When Mg5TeS4 (space group I4/mmm, No. 139) is calculated with r2SCAN meta-GGA, the crystallographic density Dx is 3.21 g cm⁻³, the decomposition energy (negative if stable) is 97 meV/atom and the cohesive energy (E_coh) is 3.72 eV/atom.
When Ba2HfO4 (space group I4/mmm, No. 139) is calculated with r2SCAN meta-GGA, the crystallographic density Dx is 7.34 g cm⁻³, the decomposition energy (negative if stable) is -10 meV/atom and the cohesive energy (E_coh) is 6.54 eV/atom.
When Fe3PdN (space group Pm-3m) is calculated with r2SCAN meta-GGA, the crystallographic density Dx is 8.41 g cm⁻³, the decomposition energy (negative if stable) is -31 meV/atom, the cohesive energy (E_coh) is 4.73 eV/atom and the N(EF) is 0.66 per eV per atom.
We ran r2SCAN+rVV10 on CsK2PrSb2O6 (space group P-3, No. 147) and found that its crystallographic density Dx is 4.52 g cm⁻³.
We ran r2SCAN meta-GGA on kappa-phase Zr9Re4O3 and found that its crystallographic density Dx is 9.94 g cm⁻³, its decomposition energy (negative if stable) is -10 meV/atom, its cohesive energy (E_coh) is 6.92 eV/atom and its N(EF) is 0.55 per eV per atom.
We ran r2SCAN+rVV10 on PtSiSb (space group Pbca) and found that its crystallographic density Dx is 9.88 g cm⁻³, its decomposition energy (negative if stable) is -24 meV/atom and its cohesive energy (E_coh) is 5.10 eV/atom.
When Zn5O2(AsO4)2 (space group P-1, No. 2) is calculated with r2SCAN+U+rVV10, the crystallographic density Dx is 5.61 g cm⁻³.
When SnGe3Te4 (space group Pm-3m, No. 221) is calculated with r2SCAN+rVV10, the crystallographic density Dx is 6.36 g cm⁻³, the decomposition energy (negative if stable) is 61 meV/atom, the cohesive energy (E_coh) is 3.27 eV/atom and the N(EF) is 0.03 per eV per atom.
When NbSi (space group Pnma, No. 62) is calculated with r2SCAN meta-GGA, the crystallographic density Dx is 6.54 g cm⁻³, the decomposition energy (negative if stable) is 60 meV/atom, the cohesive energy (E_coh) is 6.14 eV/atom and the N(EF) is 0.54 per eV per atom.
We ran r2SCAN meta-GGA on Ca3Al2N4 (space group C2/c, No. 15) and found that its crystallographic density Dx is 3.21 g cm⁻³, its decomposition energy (negative if stable) is -10 meV/atom and its cohesive energy (E_coh) is 4.96 eV/atom. In experiments on Ca3Al2N4 (monoclinic, first polymorph), the density is 3.097 g/cm³ (single crystal, calculated from X-ray cell).
When hexagonal SrNiO3 (space group P63/mmc) is calculated with r2SCAN+U, the crystallographic density Dx is 5.44 g cm⁻³ and the decomposition energy (negative if stable) is 17 meV/atom.
When alpha-LiAlO2 is calculated with r2SCAN meta-GGA, the crystallographic density Dx is 3.42 g cm⁻³, the decomposition energy (negative if stable) is -82 meV/atom and the cohesive energy (E_coh) is 5.68 eV/atom. As measured, it has a density of 3.4 g/cm³ (α, theoretical density).